DFT results

compound; symmetry; system; functional; remark; calculated band-gap energy [eV]; expt.
monoclinic Ra2Mg(PO4)2; P21/c, monoclinic; -; HSE06; -; 6.02; -
La3AlC3; P21/c; no spin; r2SCAN; -; 0.39; -
cubic InGa7Sb8; F-43m, cubic; -; HSE06; -; 0.62; -
tetragonal NdAuSb2; P4/nmm, tetragonal; -; HSE06; 4f levels left out; 0.00; -
tetragonal BeCdSn2As4; I-4, tetragonal; -; HSE06 with spin-orbit coupling; -; 0.71; -
hexagonal LaPd2Ga3; P6/mmm, hexagonal; -; r2SCAN; -; 0.00; -
monoclinic CSe15O32; Cm, monoclinic; -; HSE06+D3; -; 4.62; -
rhombohedral NaSbSe2; R-3m, rhombohedral; -; HSE06; -; 1.16; NaSbSe2 (Fm-3m): band gap = 1.3 eV (298 K, approximate)